First-principles data

CrIr5As [P4/mmm], on the lattice of CrPt5As
functional: r2SCAN
net magnetic moment μ: 0.1 μB/atom

Fe2AuPdNi4 [P4/mmm]
functional: PBEsol
volume per atom: 12 Å³/atom

AuVF6 [R-3]
functional: GW (G0W0 from PBEsol)
calculated smallest direct gap: 2.578 eV

Pb2STe [R3m]
functional: r2SCAN
a: 4.423 angstrom
c-axis length: 86.48 angstrom
ρ_calc: 7.808 g/cc
mean nearest-neighbour distance: 3.087 angstrom
distance from tellurium to the closest atom in its first coordination shell: 3.229 angstrom
maximum first-shell bond length around tellurium: 3.237 angstrom

MoSe2 [P-6m2], at 1.5 GPa
functional: mTASK
calculated smallest direct gap: 1.813 eV
observed: MoSe2 (2H, P63/mmc) at ambient pressure: smallest direct gap 1.69 eV (single crystal, 77 K, A exciton series limit, E perpendicular to c, exciton absorption series)

TlGeSbBr6 [P312]
functional: PBEsol
remark: doubtful
me*: 0.48 mₑ

C4H10N4O2 [P-1]
functional: r²SCAN+D3(BJ)
remark: doubtful: the cell isn't fully relaxed
directionally averaged hole effective mass (harmonic mean): 5.601 mₑ

HfZrCr6N8 [Fmmm]
functional: OFR2
remark: not the ground state
net magnetic moment μ: 1.1 μB/atom

Al2B4As3PSb2 [Cm]
functional: HSE06
volume per atom: 18 Å³/atom

K2AgAuCl5F [Fmm2]
functional: HSE06
calculated energy band gap: 1.7 eV

Cu7Pb [Fm-3m]
functional: PBEsol
ΔEf: 0.2 eV per atom

Sc2S [P63mc], at 3 GPa
functional: r2SCAN
change in cell volume: -3.501 %

Ba3SrFe2O9 [P-3m1]
functional: PBEsol+DMFT
largest paramagnetic-state d-shell local moment at long times: 2.880 Bohr magnetons
largest instantaneous d-electron local moment: 3.145 Bohr magnetons

Sc4SiGe3 [Cm], Imm2 configuration
functional: PET-OMAD-S (machine-learned potential)
energy per atom referenced to the Cm atomic arrangement: -0.380 meV per atom

Cs2NbI6 [Fm-3m], biaxial ε∥ = +2.4%, (110) plane
functional: r2SCAN
remark: doubtful: a missing or small moment may come from starting with too little spin, or none
DOS near EF (about ±0.2 eV): 1.214 states/eV per atom

Sc4CPb2 [I4/mmm]
functional: PET-OMat-S (machine-learned potential)
ΔEf: -0.6 eV per atom

K5AuBi2 [R-3m]
functional: rSCAN
remark: doubtful: it includes the strain energy of another functional's geometry
ΔEf: -0.5 eV per atom

InN [P4_2/mnm], biaxial ε∥ = -1%, (001) plane
functional: AM05
E_strain: 1.840 meV per atom
average in-plane stress (σxx + σyy)/2 (tensile > 0): -1.603 GPa

CoNi4 [R-3m], uniaxially strained by -1.2% along [0001]
functional: SevenNet-l3i5 (machine-learned potential)
volume per atom: 11 Å³/atom

MnAl [Pm-3m], uniaxially strained by +1.5% along [111]
functional: PBEsol
net magnetic moment μ: 0.9 μB/atom

Sc3Au2Zn2Ge2 [Cm]
functional: HSE06
volume per atom: 18 Å³/atom

Ir2Ga5 [C2/c], uniaxially strained by -3% along [010]
functional: r2SCAN
volume per atom: 16 Å³/atom

Mn3Fe7Pt2Pd2 [P4mm]
functional: r2SCAN
remark: not the ground state
DOS near EF (about ±0.4 eV): 0.515 states/eV per atom
near-EF spin polarization: -21.03 %
largest local spin magnetic moment μ_spin: 3.397 Bohr magnetons

NbGeC2 [P3m1]
functional: revTPSS
DOS near EF (about ±0.4 eV): 0.322 states/eV per atom